Within SCAN+rVV10, tetragonal intermetallic ScRh2Pt (No. 123) is found to have a density of electronic states g(E) within roughly 0.4 eV on either side of the Fermi level of 0.786 states/eV per atom.
Hf substituting for Sc (next to 4 Cu, 7 Ga and 4 Sc) in Sc3Cu2Ga3 (Cmcm) (1 in 18) was studied in DFT (PBEsol), where its density of electronic states g(E) within roughly 0.4 eV on either side of the Fermi level equals 0.664 states/eV per atom.
Ca3Ag7Zn2 (R-3m) was studied in DFT (PBEsol), where its density of electronic states g(E) within roughly 0.4 eV on either side of the Fermi level equals 0.467 states/eV per atom, its modulus of rigidity (Hill average) equals 21.54 GPa, its E_Hill equals 58.85 GPa, its C11 equals 98.39 GPa, its C12 equals 60.29 GPa and its C13 equals 57.44 GPa.
The Si_i (q = 0) defect in tetragonal zirconium palladium silicide (Zr2PdSi2) (No. 127) (40-atom host supercell) was studied in HISS, where its density of electronic states g(E) within roughly 0.4 eV on either side of the Fermi level equals 0.235 states/eV per atom.
A neutral Yb interstitial in CsYbCoS3 (Cmcm) (36-atom cell) was studied in DFT (r2SCAN) (remark: 4f moments left out), where its density of electronic states g(E) within roughly 0.4 eV on either side of the Fermi level equals 0.399 states/eV per atom, its spin polarization near the Fermi level equals -16.32 %, its total spin magnetic moment of the cell equals 15.62 Bohr magnetons and its highest spin moment of any atom equals 2.443 Bohr magnetons.
A neutral Al vacancy (site 4 of 5) in La2AgAl7 (P4mm) (40-atom cell) was studied in SCAN+rVV10, where its density of electronic states g(E) within roughly 0.4 eV on either side of the Fermi level equals 0.325 states/eV per atom.
The Y_La defect (15-fold site) in orthorhombic lanthanum aluminum oxide (La3AlO) (No. 63) (1/18 substitution) was studied in DFT (r2SCAN), where its density of electronic states g(E) within roughly 0.4 eV on either side of the Fermi level equals 0.772 states/eV per atom.
Within DFT (PBEsol), the Au_Pt defect in rhombohedral intermetallic BaCaPtAl (No. 160) (14.3% Au doping) is found to have a density of electronic states g(E) within roughly 0.4 eV on either side of the Fermi level of 0.892 states/eV per atom.
MgPd7Sb2As2 (C2/m) was studied in optB88-vdW, where its density of electronic states g(E) within roughly 0.4 eV on either side of the Fermi level equals 0.449 states/eV per atom.
Within rVV10, trigonal CrTa2Se4Te2 (No. 156) (remark: not the ground state; doubtful) is found to have a density of electronic states g(E) within roughly 0.4 eV on either side of the Fermi level of 0.663 states/eV per atom.
Within WC, the S_N defect in trigonal SnSc3CN (No. 164) (1/6 substitution) is found to have a density of electronic states g(E) within roughly 0.4 eV on either side of the Fermi level of 0.369 states/eV per atom.
Within DFT (PBEsol), Lu5Ir2 (C2/c) is found to have a density of electronic states g(E) within roughly 0.4 eV on either side of the Fermi level of 0.850 states/eV per atom.
BaCuSi (P213) was studied in hybrid DFT (HSE06), where its density of electronic states g(E) within roughly 0.4 eV on either side of the Fermi level equals 0.464 states/eV per atom.
Within DFT (PBEsol), the (0001) face of rhombohedral palladium selenide (Pd2Se3) (No. 167) (slab thickness = 10.9 Å) is found to have a density of electronic states g(E) within roughly 0.4 eV on either side of the Fermi level of 0.501 states/eV per atom.
Within DFT (PBEsol), the In_Ga defect (site 1 of 2) in trigonal intermetallic Mg2Ga (No. 159) (1/18 substitution) is found to have a density of electronic states g(E) within roughly 0.4 eV on either side of the Fermi level of 0.344 states/eV per atom.
The V_C (q = 0) defect (5-fold site) in hexagonal dysprosium aluminum carbide (DyAl3C3) (No. 194) (42-atom host supercell) was studied in DFT (r2SCAN), where its density of electronic states g(E) within roughly 0.4 eV on either side of the Fermi level equals 0.257 states/eV per atom, its spin polarization near the Fermi level equals -63.45 %, its total spin magnetic moment of the cell equals 29.57 Bohr magnetons and its highest spin moment of any atom equals 4.783 Bohr magnetons.
Within hybrid DFT (HSE06), the Rh_W (q = 0) defect in hexagonal intermetallic WRh5 (No. 189) (36-atom host supercell) is found to have a density of electronic states g(E) within roughly 0.4 eV on either side of the Fermi level of 0.804 states/eV per atom.
Within DFT (r2SCAN), orthorhombic intermetallic ZrPt4Hg3Au (No. 42) is found to have a density of electronic states g(E) within roughly 0.4 eV on either side of the Fermi level of 0.513 states/eV per atom.
Within DFT (r2SCAN), the Cu_Al (q = 0) defect (next to 2 Al, 4 Cu and 6 Ta) in monoclinic intermetallic Ta3WCu4Al4 (No. 8) (36-atom host supercell) (remark: doubtful: the average over energy may be far from the value at the Fermi level itself, and can even change the other way) is found to have a density of electronic states g(E) within roughly 0.4 eV on either side of the Fermi level of 0.491 states/eV per atom.
Within r2SCAN+SOC, the Au_Pd defect (4-fold site) in tetragonal calcium magnesium palladium arsenide (Ca2MgPd3As4) (No. 115) (1/12 substitution) is found to have a density of electronic states g(E) within roughly 0.4 eV on either side of the Fermi level of 0.342 states/eV per atom.
The Ti_Sc defect (next to 3 As, 1 Ge and 2 Se) in monoclinic Sc4GeAs2Se (No. 10) (6.25% Ti doping) was studied in hybrid DFT (HSE06), where its density of electronic states g(E) within roughly 0.4 eV on either side of the Fermi level equals 0.172 states/eV per atom.
orthorhombic strontium palladium copper germanide (Sr2Pd4CuGe3) (No. 21) was studied in hybrid DFT (HSE06), where its density of electronic states g(E) within roughly 0.4 eV on either side of the Fermi level equals 0.421 states/eV per atom.
Within r2SCAN+rVV10, Be substituting for Co in Co2ZrSi2 (I4/mmm) (1 in 10) is found to have a density of electronic states g(E) within roughly 0.4 eV on either side of the Fermi level of 0.494 states/eV per atom.
trigonal intermetallic IrRhNiAl3 (No. 156) was studied in TPSS, where its density of electronic states g(E) within roughly 0.4 eV on either side of the Fermi level equals 0.498 states/eV per atom.